- NF3 in R3c: r2SCAN+rVV10, harmonic lowest optical phonon at Γ (negative if imaginary) by r2SCAN -12 cm⁻¹, highest phonon at Γ without the LO shift by r2SCAN 1053 cm⁻¹, lowest phonon among the waves that double the cell (negative if imaginary) by r2SCAN -14 cm⁻¹, top of the phonon spectrum by r2SCAN 1061 cm⁻¹
- MgMnTi2O6 in R3, (10-14) face: r2SCAN+U surface energy 1.09 J/m2
- AlSBr in P213: r2SCAN volume 27.9 Å³/atom
- MnFeAl4N6 in R3m, (0001) surface: r2SCAN surface energy 1.43 J/m2
- TaNb3C4 in Pm-3m: r2SCAN with the coupling to phonons Sommerfeld coefficient γ in r2SCAN 12.66 mJ/(mol K²)
- Tl5SrTiNbSe8 in P21212: r2SCAN+rVV10 magnetic moment 0.00 μB/atom
- NiBe3 in P3m1: isotropic Eliashberg theory in r2SCAN superconducting temperature by isotropic Eliashberg theory in r2SCAN, with any correction for spin-orbit coupling 0.0 K
- Re3C in R-3c, (11-26) face: r2SCAN surface energy 2.84 J/m2
- YZn3 in Pnma, (211) surface: r2SCAN work function 3.80 eV
- LaGa3O6 in C2/c, (110) surface: r2SCAN surface energy 0.87 J/m2
- K3C4S in P-3m1: r2SCAN+rVV10 least plasma energy over polarisations 0.08 eV, ratio of the second-greatest to the greatest of the three principal plasma energies 1, share of sunlight that a flat surface absorbs 65 %, transmittance of daylight through a film 10 nm thick 93 %, plasmonic quality −ε1/ε2 at 1064 nm 0.00, reflectance at 1064 nm 66 %
- MgHgZn2Se4 in I-42m: AMSET without the carriers' screening of phonons (r2SCAN's bands fitted to HSE06's, with spin-orbit coupling) mobility of holes at 600 K by AMSET 9 cm²/(V s), peak power factor with holes at 600 K by AMSET 8.7 μW/(cm K²), Seebeck coefficient with 10¹⁹ holes per cm³ at 600 K by AMSET 420 μV/K, peak figure of merit with holes at 600 K for an assumed lattice 0.36, mobility of holes at 600 K by AMSET along the second-best axis 9 cm²/(V s), rate at which polar phonons scatter holes in the pure crystal at 600 K 215.5 per ps
- Mg2In3AlO8 in C2/m: r2SCAN volume 11.7 Å³/atom
- Mg7Cd3Se2S8 in P3m1, temperature: 300: r2SCAN lattice thermal conductivity along c at 300 K by the Boltzmann equation in r2SCAN 2.50 W/(m K)
- Sr6Ni5O15 in R32, temperature: 300: Boltzmann equation in r2SCAN+U (remark: without scattering by spins) mean lattice thermal conductivity in r2SCAN+U at 300 K 2.39 W/(m K), lattice thermal conductivity in its worst direction at 300 K by the Boltzmann equation in r2SCAN+U 2.05 W/(m K), ratio of the best direction's lattice thermal conductivity to the worst's at 300 K by the Boltzmann equation in r2SCAN+U 1.51
- KBaYWO6 in F-43m: r2SCAN volume 14.5 Å³/atom
- Na2BiSbSe4 in Cm: r2SCAN shear modulus 22 GPa, Young's modulus 53 GPa
- SrLu3AlSiO9 in P21/c: r2SCAN volume 13.4 Å³/atom
- Bi3Te4 in R-3m: r2SCAN+D4 density 7.75 g/cm³, energy above competing phases 70 meV/atom, states at Fermi level 0.47 per eV per atom
- Ba3Lu2Y2O9 in R3: r2SCAN formation energy -3.47 eV/atom
- B2 LiAu, spin polarization neglected: r2SCAN+rVV10 volume 14.5 Å³/atom
- Ba2Mn2TiSi2O9(PO4) in P-1: PBEsol+DMFT at 600 K with no U on the anions, paramagnetic, at long wavelengths long-wave refractive index by DMFT 1.94
- Cs3RbTe3S3 in P1, (001) surface: r2SCAN+rVV10 surface energy 0.26 J/m2
- Cu3Ta7O19 in P21/m, (001) face: r2SCAN+U surface energy 1.07 J/m2
- SnSF in P213: r2SCAN mean ε2 of the transitions between bands from 800 to 2500 nm 10.1, mean absorption of a small sphere in water from 700 to 1350 nm 13.1 μm² per μm³, mean absorption of a small sphere in water from 400 to 700 nm 1.9 μm² per μm³
- Y8ZnHf7N16 in R-3m, (10-17) face: r2SCAN surface energy 1.63 J/m2
- K2Cd2W2Te4Br3Cl3 in P-1: HSE06 computed band gap 0.00 eV
- Cs3Ga2(AsO4)3 in Cmc21: r2SCAN density 4.17 g/cm³, energy above competing phases -5 meV/atom, cohesive energy 4.32 eV/atom
- Nb2ON2F in Cmmm: r2SCAN bulk modulus 254 GPa
- ZnMo2O4 in F-43m, spin polarization neglected: r2SCAN+U volume 11.2 Å³/atom
- half-Heusler ScNiBi in F-43m, (210) surface, no spin: r2SCAN surface energy 1.39 J/m2
- CaZr2N3 in P-3m1: r2SCAN density 5.71 g/cm³, energy above competing phases -8 meV/atom, cohesive energy 6.48 eV/atom, states at Fermi level 0.19 per eV per atom